{"compound": "Ti at the (11-24)[1-100] symmetric tilt grain boundary in hcp Ru", "system": "substituting for Ru 2.6 Å from the boundary plane, one solute atom per 0.65 nm²", "method": "r²SCAN", "remark": "this method missed its lab check", "segregation energy relative to a substitutional site in bulk Ru (negative = favorable segregation) [eV]": 0.04}
{"compound": "hexagonal wurtzite GaN having Zn on 6.25% of its cation sites and compensating vacancies on 2.08% of its N sites", "system": "stress-free, one quasi-random Ga45Zn3N47 cell", "method": "HSE06", "remark": "the same calculation in r2SCAN+rVV10 missed its lab check", "εxx^∞ (x ⊥ c)": 5.17, "ε∞ (E ∥ c)": 5.32}
{"compound": "isolated slab with 8 metal-atom layers built from bulk Fm-3m ZrO₂ in the (110) orientation", "system": "with 2 H2O taken up on each face per 36 Å² cell", "method": "r2SCAN+rVV10", "remark": "not checked against measurements; the film left that phase as it relaxed, and what it became depends on the search", "excess normal force per unit width per face along the 5.08 Å cell edge (positive in tension) [N/m]": -2.40, "excess in-plane normal force per unit width per face perpendicular to the 5.08 Å cell edge (positive in tension) [N/m]": -3.91, "unsigned excess shear stress τ per film face along the cell's 5.08 Å side [N/m]": 0.04}
{"compound": "alpha-aluminum(III) oxide", "system": "vanadium-on-aluminum substitution, charge -1, 3 unpaired electrons, no free-carrier scattering, 1e20 defects/cm³", "method": "PBEsol (partly with r2SCAN force constants) + T-matrix and Boltzmann transport", "remark": "the same calculation in r2SCAN missed its lab check on dopants that give free carriers; leaves out scattering by the defect's spin or reorientation", "average mass-only phonon-defect scattering rate at 2 THz [ns⁻¹]": 0.069, "average mass-only phonon-defect scattering rate at 3 THz [ns⁻¹]": 0.43, "average mass-only phonon-defect scattering rate at 4 THz [ns⁻¹]": 1.8, "average mass-only phonon-defect scattering rate at 6 THz [ns⁻¹]": 29, "average mass-only phonon-defect scattering rate at 8 THz [ns⁻¹]": 57, "average mass-only phonon-defect scattering rate at 12 THz [ns⁻¹]": 27}